iridium interstitial in amorphous Zn₂SiO₄, charge 0, mean over cells / r2SCAN meta-GGA (remark: a learned potential made the glass) / Bader charge of Ir at the migration saddle point: 0.21 e / total magnetic moment at the transition state of migration: 1 μB / closest-atom distance from Ir in the transition-state configuration for migration: 1.96 angstrom / host strain energy at the saddle point of the hop: 3.18 eV
Ni₃Si in Pm-3m, no. 221, interstitial argon diffusion, at rest Ar takes a site of Si and pushes that atom out / r2SCAN+rVV10 on rescaled r2SCAN geometries (remark: not checked against measurements; the lowest interstitial has a host atom off its site, which may take a high barrier to reach; in the undisturbed crystal it would dissolve less, bind to vacancies more strongly and perhaps move faster; the small cell strains the interstitial, raising its energy; the small cell strains the saddle, raising its energy; reaching this path from the most stable site may cost more) / classical energy barrier to three-dimensional migration (no ZPE): 0.72 eV / Em for 3D diffusion (incl. r2SCAN ZPE): 0.71 eV
amorphous In-Zn oxide (In:Zn = 2:1), In atom (bonded to 6 O; 3.95 Å from the defect) at an O vacancy holding one H (charge -1; as H on metal; the missing O was bonded to 3 In; nearest metals In at 1.8 Å, In at 2.1 Å, In at 2.7 Å, In at 3.5 Å and In at 3.6 Å) / r2SCAN meta-GGA (remark: such values missed their lab check, which had only other elements; a learned potential made the glass; it may ionize in a larger cell; metals trap two of the electrons, and in HSE06 such forms are almost never as stable as charge +1) / quadrupole coupling constant C_Q of ¹¹⁵In: -168 MHz / EFG asymmetry parameter η: 0.27
Si₃N₄(10-10) (β phase, NH₂: 4.5 nm⁻², NH: 4.5 nm⁻²), Br atom (no bond to the surface; accepting 3 H bonds from N) of reacted HBr (split into Br (with no bond to the surface) and H (on N)), coverage 0.76 per nm² / PBEsol ΔSCF on r2SCAN+rVV10 geometries (remark: not checked against measurements; other products may be lower) / Br 3d5/2 binding energy shift relative to Br bonded to H in gas-phase HBr: -5.32 eV
reaction ZrF4* + Si* → ZrF3* + SiF* on Si-terminated ZrSi2(021) (axes c < a < b) / harmonic transition-state theory on r2SCAN+rVV10//rev-vdW-DF2 (remark: the same calculation in rev-vdW-DF2 missed its lab check on barriers; the saddle is only one stage's, and another may be higher; DFT didn't follow the whole path) / log10 of the forward rate constant in s⁻¹ at 200 °C, per site at unit coverages: 5.9 / log10 of the forward rate constant in s⁻¹ at 300 °C, per site at unit coverages: 7.3 / log10 of the forward rate constant in s⁻¹ at 400 °C, per site at unit coverages: 8.4 / log10 of the reverse rate coefficient in s⁻¹ per surface site at 300 °C, for unit coverages of the reacting species: 4.9
H-saturated Si(100)-2×1 (two H per dimer, one on each Si), band of the C-H stretch of CH2 bonded to C and N (the higher in wavenumber of 2 such; 2 modes per cell) at the reacting site after the step Si-H* + Hf(NEtMe)4 → Si-Hf(NEtMe)3* + HNEtMe, 1.2 nm² cell / rev-vdW-DF2 (remark: not checked against measurements; the product may have lower forms) / infrared intensity per cell for polarization perpendicular to the surface: 2.0 km/mol
MgZnO2 (Pmc21) with W on 6.25% of the Zn sites (1.3×10²¹ cm⁻³), ordered alloy, periodic array of neutral dopants, at the undoped r2SCAN lattice, site symmetry 1, no spin-orbit coupling / HSE06 on r2SCAN geometries (remark: not checked against measurements; another form is close in energy, and other methods may prefer it) / mean energy of the lowest majority-spin W d level in the conduction band above the valence band edge: 5.00 eV / onset of the lowest majority-spin W d-derived states in the conduction band above the VBM: 4.88 eV / E_top − E_VBM of the lowest majority-spin W d resonance in the conduction band: 5.09 eV / filling fraction of the lowest majority-spin W d level resonant with the conduction band: 0.0 % / localization on W of the lowest majority-spin W d level in the CB: 60 %
ScAl in Pm-3m, no. 221, interstitial boron, most stable site, B next to 2 Al and 4 Sc, B taken from α-rhombohedral B / r2SCAN+rVV10 on rescaled r2SCAN geometries (remark: not checked against measurements) / energy of solution ΔE_sol (ZPE not included): 0.99 eV
rutile SnO₂ in P4₂/mnm, no. 136, iron at the tin position, net spin 3 μB at charge +1 and 4 μB at charge 0 / HISS / mass-weighted structural difference ΔQ = (Σ mi ΔR_i²)^½ between charge states +1 and 0: 1.48 amu^½ Å / ΔR_max between charge states +1 and 0: 0.15 angstrom
rutile GeO2 in P42/mnm, Cu on Ge's site, charge -2, spin 1/2, about C2h symmetry, nucleus: Ge with 6 O at 1.80 to 1.93 Å, 2.83 Å from the atom with the most spin, mean of 2 alike / r2SCAN on HSE06 geometries / germanium-73 quadrupole coupling constant (QCC): -27.9 MHz / spin density integrated over the atom's Voronoi cell: 0.000 electrons
perovskite-phase KTaO₃, (111) film at +2% biaxial strain, space group Cm, pseudocubic axes a ≤ b ≤ c / PBEsol on r2SCAN+rVV10 geometries (remark: this method missed its lab check) / electronic dielectric constant along a: 5.39 / ε∞ along b: 5.39 / clamped-ion dielectric constant in the c direction: 5.33
clean Si-Co-Si trilayer-terminated CoSi₂(111), surface Co atom (bonded to 7 Si, and to Ti of the adsorbate; 0.5 Å below the adsorbate-free surface's top heavy atom) beside intact adsorbed TiBr4, coverage 0.91 per nm² / RPBE ΔSCF on r2SCAN+rVV10 geometries (remark: its lab check passed, but had no case like this; partly dissociated, with a bond stretched by over 18%; at best metastable, as a reacted form is lower) / Co 2p3/2 binding energy shift relative to the substrate peak: 0.26 eV
cobalt substituted for silicon at the (114)[1-10] symmetrical tilt grain boundary in C11b-structured MoSi₂, substituting for Si 0.2 Å from the boundary plane, one solute atom per 0.81 nm² / r2SCAN meta-GGA (remark: not checked against measurements) / E_seg relative to a substitutional site in bulk MoSi₂ (negative if bound): -2.69 eV
cubic GaAs, osmium at the gallium position, net spin 0 μB at charge +1 and 1 μB at charge 0 / DD-r2SCAN (remark: such values missed their lab check) / E_rel (q = +1, from the q = 0 geometry): 0.15 eV / S (q = +1, from the q = 0 geometry): 10 / effective vibrational energy ħΩ of the charge +1 state along the +1/0 configuration coordinate: 14 meV / E_rel (q = 0, from the q = +1 geometry): 0.15 eV / S (q = 0, from the q = +1 geometry): 10 / effective vibrational energy ħΩ of the charge 0 state along the +1/0 configuration coordinate: 14 meV
the intermediate in the aqueous cleavage of the Y-O bond of YF2(H2O)-OY(OH)2(H2O) (a cluster model of Y2O3) by HCl, 3 further explicit waters, etchant at 1 mol/L, its parts already together, a path on which the metal first binds the new group; at this point: with the bond whole and a new group other than water on the metal / B3LYP-D4/C-PCM / entering group–reaction centre–leaving group bond angle: 92 °
orthorhombic GeSe, cadmium at the germanium position / r2SCAN+rVV10 / d_min(Cd–Se), q = 0: 2.69 angstrom / Cd dopant offset from the lattice site at q = 0: 0.47 angstrom / d_min(Cd–Se), q = -1: 2.78 angstrom / Cd dopant offset from the lattice site at q = -1: 0.47 angstrom / d_min(Cd–Ge), q = -2: 2.77 angstrom / Cd dopant offset from the lattice site at q = -2: 0.52 angstrom
hydroxylated m-HfO₂(-111) with terminal and bridging OH coverages of 2.3 and 2.3 nm⁻², N atom (in C12H30N4W; bonded to C and W, and to Hf of the surface) of reacted W(NtBu)2(NMe2)2 (turned into C12H31N4OW (with OH from the slab, on Hf and O)), coverage 0.57 per nm² / r2SCAN on r2SCAN+rVV10 geometries (remark: other products may be lower) / ground-state q_Bader(N): -1.24 e / q_Bader(N) with the core hole (hole charge included): -1.17 e / extra electrons in the adsorbate's Bader volumes with the core hole relative to the ground state (overestimate of charge transfer): 0.27
isolated Cs atom on a suspended pristine GaSe monolayer / r2SCAN+rVV10 (remark: this method missed its lab check; may not be converged) / energy at the top of the pass-through barrier, relative to the atom far from the sheet: 3.38 eV / ETS for penetration vs. bulk Cs: 4.16 eV
perovskite BaZrO3 with 1 Sc for Zr and 1 interstitial H in 8 formula units, lowest arrangement found, stress-free, space group Pm, pseudocubic axes a ≤ b ≤ c / DFT (PBEsol) (remark: not checked against measurements) / lattice parameter a: 4.156 angstrom / cell length b: 4.184 angstrom / lattice parameter c: 4.198 angstrom / volume per f.u.: 72.99 Å^3 / average M–X–M angle between connected octahedra: 171.3 ° / greatest deviation of any interaxial angle from 90°: 0.5 °
a-Ga-Zn-O (cation ratio Ga:Zn = 1:5), hydroxyl's O at interstitial H (charge +1) / r2SCAN with half a core hole (remark: such values missed their lab check; a learned potential made the glass; some sites include a lasting rearrangement of the glass) / 28-site mean of the normalised first moment M1/M0 of the O K-edge XAS (528–548 eV integration window, 1 eV broadening, calibrated against the measured ZnO peak): 540.19 eV / O K-edge XANES centroid energy (min. of 28 sites, range 528–548 eV, broadening 1 eV, calibrated to the expt. ZnO peak): 539.85 eV / highest of 28 site-resolved oxygen K-edge absorption centroids (taken from 528 to 548 eV, spectra broadened by 1 eV and calibrated to the experimental ZnO peak): 540.68 eV / 1σ spread of the O K-edge absorption centroid over 28 sites: 0.22 eV / site-averaged O K-edge NEXAFS centroid for the 5 atoms with a first coordination shell of 1 Ga and 2 Zn (528–548 eV window, 1 eV broadening, calibrated to the experimental peak position of ZnO): 540.08 eV / O K-edge XAS centroid (528–548 eV, 1 eV broadening, calibrated to the measured ZnO peak, averaged over the 19 O sites bonded to 3 Zn): 540.22 eV
reaction Ir(hfac)(CO)2* → Ir(hfac)(CO)* + CO* on Ir(211) precovered with 7.7 CO per nm², 1.82 nm² cell, hfac: hexafluoroacetylacetonate / optB88-vdW//rev-vdW-DF2 (remark: the same calculation in rev-vdW-DF2 missed its lab check on clean surfaces' barriers) / transition-state energy referenced to the vapour-phase reactant: -1.21 eV / difference in gas-referenced transition-state energy between the covered and clean surfaces (covered − clean): 2.90 eV
a 5-atom Mn cluster on monolayer MoTe2, lowest form found, unreacted with the surface / DFT (PBEsol) (remark: the same calculation in r2SCAN+rVV10 missed its lab check; an atom lies within the surface; includes the cost of raising sunken adatoms to the surface; rests on an intact structure that is metastable against reacting with the surface; a cluster changed between flat and heaped in this method; its magnetic state differs between methods; the flat form isn't level) / per-atom dissociation energy of the supported cluster into isolated adatoms: -1.07 eV / energy to remove one atom from the cluster as an isolated adatom: -0.13 eV
transition state of the gas-phase reaction Ru(C2H5)Cp(CO)2 + SiH3NHSiH3 → Ru(N(SiH3)2)Cp(CO)2 + C2H6, singlet path, step 1 of 2; second reactant: a molecular model of an imide bridge; surface modeled: silicon nitride / ωB97X-D3(BJ) / H-C bond distance (bond that forms during the reaction): 1.26 angstrom / Mayer bond order for the hydrogen–carbon bond established in the course of the reaction: 0.51
amorphous oxide with a metal composition of In:Ga:Zn = 3:1:2, O atom (of a hydroxyl; neighbours Ga at 1.90 Å (which has 4 O), Zn at 2.20 Å (4 O), In at 2.34 Å (6 O); H at 0.979 Å; 0.98 Å from the defect) at two interstitial H from a split H2 (charge 0; as one H on metal and a hydroxyl; the metals nearest to either H are Zn at 1.6 Å, Zn at 1.9 Å, Ga at 2.3 Å, Zn at 2.5 Å and In at 2.7 Å) / r2SCAN meta-GGA (remark: not checked against measurements; a learned potential made the glass; includes a lasting rearrangement of the glass; with the core hole its sign may differ) / initial-state O 1s core-level shift (CLS) from the mean O binding energy in the defect-free film: 1.61 eV / initial-state ΔBE(O 1s) vs. the same atom without the defect: 2.10 eV